{"formula": "SiO2(101) (α-cristobalite, 4.9 single silanols/nm²)", "case": "reaction O-W(NtBu)2(NMe2)* + H2O2 → O-W(NtBu)2(OOH)* + HNMe2 (co-reactant's ligand exchange; following O-H* + W(NtBu)2(NMe2)2 → O-W(NtBu)2(NMe2)* + HNMe2; the grafted W is bonded to one O of the surface), 1.63 nm² cell", "xc": "rev-vdW-DF2//r2SCAN+rVV10", "remark": "not checked against measurements", "pre-reaction adsorption energy (negative = energetically favorable) [eV]": -0.73, "energy of reaction ΔEr (reactants and products both separated) [eV]": 0.00, "reaction energy from separated reactants to separated products at the most favorable site found [eV]": -0.17, "ΔE_rxn from separated reactants to products still adsorbed on the surface [eV]": -0.96, "energy change on desorption of the product molecule (adsorbed → gas) [eV]": 0.96}
{"formula": "zb-ZnS(110), bare", "case": "etch step SF6(g) → F and SF5, at the surface (SF6 breaking its S-F bond), 1.22 nm² cell", "xc": "rev-vdW-DF2//r2SCAN+rVV10", "remark": "not checked against measurements", "adsorption energy of the reactant in the initial state, negative when bound [eV]": -0.22, "energy change of reaction from isolated reactants to product, best site found [eV]": 0.65}
{"formula": "α-AlF3(01-12) at the pentacoordinated surface site", "case": "ligand transfer F* + In(CH3)3 → CH3* + InF(CH3)2, which hands CH3 to a top Al atom (originally bonded to 5 F), 1.92 nm² cell", "xc": "ωB97M-V//r2SCAN+rVV10", "remark": "not checked against measurements", "adsorption energy of the reactant in the initial state, negative when bound [eV]": -1.77, "reaction energy at infinite separation of both reactants and products [eV]": 1.53, "reaction energy to the adsorbed products, referenced to the separated reactants, excluding desorption [eV]": -1.32, "energy of the desorbed gaseous product relative to its adsorbed state [eV]": 2.84}
{"formula": "pristine amorphous InGaZnO4", "case": "reaction ZnEt2 → ZnEt* + Et* (dissociative adsorption), 1.16 nm² cell", "xc": "RPBE//r2SCAN+rVV10", "remark": "not checked against measurements; one patch of a glass that a learned potential made", "pre-reaction adsorption energy (negative = energetically favorable) [eV]": -0.12, "ΔE from reactants at infinite separation to product [eV]": -0.42, "ΔE from isolated reactants to the product in its lowest-energy configuration found [eV]": -0.94}
{"formula": "β-Si3N4(0001) with 6.0 surface NH2 and 6.0 surface NH species per square nanometre", "case": "reaction N-H* + CoCp(CO)2 → N-Co(CO)2* + CpH (first ligand exchange), 1.50 nm² cell", "xc": "RPBE//r2SCAN+rVV10", "remark": "not checked against measurements", "ΔE_ads before reaction (negative if bound) [eV]": 0.24, "E_rxn (separated products vs. separated reactants) [eV]": 1.62, "reaction energy at the most stable site found, from separated reactants to separated products [eV]": 1.86, "reaction energy to the adsorbed product state, referenced to the separated reactants, before desorption [eV]": 2.26, "energy needed to release the adsorbed product into the gas phase [eV]": -0.64}
{"formula": "otherwise clean GaN(10-10)", "case": "reaction H2(g) + C2H5* → H* + C2H6(g) (exchange with a surface group; the molecule's H atom bonds to the surface group's C atom, and the rest of the molecule stays on the surface) at a surface Ga atom, a neighbouring N bears H, 1.32 nm² cell", "xc": "ωB97M-V//r2SCAN+rVV10", "remark": "not checked against measurements", "ΔE_ads before reaction (negative if bound) [eV]": -0.18, "E_rxn (separated products vs. separated reactants) [eV]": 0.50, "reaction energy to the adsorbed product state, referenced to the separated reactants, before desorption [eV]": -0.01, "energy needed to release the adsorbed product into the gas phase [eV]": 0.51}
{"formula": "H-terminated Si(110) (one H per surface Si atom)", "case": "etch step (*Si)(*SiH)2Si• + NF3(g) → (*Si)(*SiH)2SiF + NF2(g) (the dangling bond taking F from NF3), 1.25 nm² cell", "xc": "RPBE//r2SCAN+rVV10", "remark": "not checked against measurements", "energy of adsorption before reaction (negative = favourable) [eV]": 0.07, "energy of reaction for infinitely separated reactants and products [eV]": -2.98, "E(adsorbed products) − E(separated reactants) [eV]": -2.93, "energy required to desorb the volatile reaction product [eV]": -0.05}
{"formula": "amorphous Al2O3 with 7.2 OH per nm²", "case": "reaction O-H* + Si2Cl6 → O-Si(SiCl3)Cl2* + HCl (first ligand exchange; SiCl3 = trichlorosilyl), 1.11 nm² cell", "xc": "r2SCAN+rVV10", "remark": "not checked against measurements; one patch of a glass that a learned potential made; other bonds change too", "ΔE_ads before reaction (negative if bound) [eV]": -1.35, "E_rxn (separated products vs. separated reactants) [eV]": -1.28, "reaction energy to the adsorbed product state, referenced to the separated reactants, before desorption [eV]": -1.72, "energy needed to release the adsorbed product into the gas phase [eV]": 0.45}
{"formula": "(2×1)-reconstructed Si0.5Ge0.5(100) surface with each dimer atom terminated by one hydrogen atom", "case": "etch step Cl2(g) → Cl (on the site's neighbour Ge) + Cl (on the site's own Si), with the surface's Si-Ge parted (the first reaction of Cl2 near the Si-Si back bond of (*Ge)(*GeH)(*Si)SiH), at a site with one Si that starts bonded to H at 1.49, Si at 2.36, Ge at 2.40 and Ge at 2.45 Å, 1.22 nm² cell", "xc": "RPBE//r2SCAN+rVV10", "remark": "not checked against measurements; one random arrangement of the alloy", "energy of adsorption before reaction (negative = favourable) [eV]": 0.08, "energy of the product state with respect to the non-interacting reactants [eV]": -2.40}
{"formula": "clean AlN (10-10)", "case": "reaction C3H8(g) → CH(CH3)2* + H* (dissociative adsorption; CH(CH3)2 goes to the Al atom and H to the N atom) at two bonded surface atoms (bare Al and bare N), 1.23 nm² cell", "xc": "r2SCAN+rVV10", "remark": "not checked against measurements", "ΔE_ads before reaction (negative if bound) [eV]": -0.60, "overall reaction energy, from the separated reactants to the product [eV]": -1.59}
{"formula": "bare (111) facet of bixbyite-structured In2O3", "case": "ligand transfer O* + POCl3 → O-POCl2* + Cl*, which hands Cl to a top In atom (originally bonded to 5 O), 1.78 nm² cell", "xc": "rev-vdW-DF2//r2SCAN+rVV10", "remark": "not checked against measurements", "adsorption energy of the reactant in the initial state, negative when bound [eV]": -0.68}
{"formula": "Ge(100)-(2×1), with one H on each dimer atom", "case": "etch step (*Ge)2GeI2 + I(g) → (*Ge)GeI3 + *Ge• (I• breaking the Ge-Ge back bond; once the site has reacted with 1 HI), 1.28 nm² cell", "xc": "rev-vdW-DF2//r2SCAN+rVV10", "remark": "not checked against measurements; without the halogen atom's spin-orbit coupling", "adsorption energy of the reactant in the initial state, negative when bound [eV]": -0.74, "reaction energy ΔEr from the isolated reactants to the product [eV]": -1.02}
{"formula": "hexacoordinate site on the (100) face of ScF3", "case": "ligand transfer F* + HCl → Cl* + HF, which hands Cl to a top Sc atom (originally bonded to 6 F), 1.62 nm² cell", "xc": "RPBE//r2SCAN+rVV10", "remark": "not checked against measurements", "adsorption energy of the reactant in the initial state, negative when bound [eV]": 0.20, "reaction energy at infinite separation of both reactants and products [eV]": 0.28, "reaction energy to the adsorbed products, referenced to the separated reactants, excluding desorption [eV]": -0.47, "energy of the desorbed gaseous product relative to its adsorbed state [eV]": 0.74, "ΔEr between separated reactants and separated products, surface in its lowest-lying structure found [eV]": 0.32}
{"formula": "bare monoclinic HfO2(-111)", "case": "reaction SiH(NMe2)3 → SiH(NMe2)2* + NMe2* (dissociative adsorption), 1.31 nm² cell", "xc": "ωB97M-V//r2SCAN+rVV10", "remark": "not checked against measurements", "ΔE_ads before reaction (negative if bound) [eV]": -2.10, "overall reaction energy, from the separated reactants to the product [eV]": -2.31, "product energy referenced to the separated reactants, at the energetically preferred site found [eV]": -2.96}
{"formula": "clean rutile TiO2(110)", "case": "reaction NH3 → NH2* + H* (dissociative adsorption), 1.15 nm² cell", "xc": "rev-vdW-DF2//r2SCAN+rVV10", "remark": "not checked against measurements; sensitive to the slab's thickness", "ΔE_ads before reaction (negative if bound) [eV]": -1.28, "overall reaction energy, from the separated reactants to the product [eV]": -0.54}
{"formula": "otherwise H-covered Ge(001)-2×1", "case": "reaction SiH3Cl(g) → SiH3* + Cl* (dissociative adsorption; SiH3 goes to the Ge atom and Cl to the Sn atom) at neighbouring atoms of two dimers in one row (bare Ge and bare Sn), 2.56 nm² cell", "xc": "HSE06-D3(BJ)//r2SCAN+rVV10", "remark": "not checked against measurements", "ΔE_ads before reaction (negative if bound) [eV]": -0.59, "overall reaction energy, from the separated reactants to the product [eV]": -1.83}